Simulation summary

| crystal | system | functional | remark | mean ΔE_rxn from zero up to this coverage [eV] | coverage-averaged reaction energy, 5.1 nm⁻² → this coverage [eV] |
|---|---|---|---|---|---|
| H-terminated Si(100)-(2×1), one H per dimer atom, after substituting Br for 6.8 H per nm² | reaction H(surface) + HBr(g) → Br(surface) + H2(g), 1.18 nm² cell | HSE06//r2SCAN+rVV10 | r2SCAN+rVV10 missed its lab check on metals | -0.62 | -0.51 |